Simulation summary

Within RPBE on r2SCAN geometries, interstitial Na (Na_{i}) diffusion in tantalum disilicide [P6_222] (remark: not checked against measurements) is found to have an Em along [001] of 0.66 eV, an activation energy for migration in three dimensions of 1.37 eV and a highest saddle-point energy along the Na diffusion path relative to bulk Na of 7.39 eV.
An O atom (bonded to 1 Ga and 3 Zn; 2.78 Å from the defect) at an O vacancy holding one H (charge +1; as H on metal; the missing O was bonded to 2 Ga and 1 Zn; nearest metals Ga at 1.8 Å, Zn at 2.3 Å, Ga at 2.3 Å, Zn at 3.1 Å and Ga at 3.1 Å) in amorphous In-Ga-Zn oxide (In:Ga:Zn = 1:3:6) was studied in r²SCAN (remark: not checked against measurements; a learned potential made the glass; without the cell's charged background, about 0.2 eV higher per unit of positive charge; with the core hole its sign may differ), where its initial-state O 1s core-level binding energy shift relative to the O average in the defect-free film equals 0.18 eV and its change in the atom's initial-state O 1s binding energy on introducing the defect equals -0.02 eV.